Calculated properties

formula  symmetry  case  functional  magnetization M [μ_B/atom]
Mn₂ZrGe₂  #139  (100) face, 7.5 Å thick layer  DFT-r2SCAN  1.5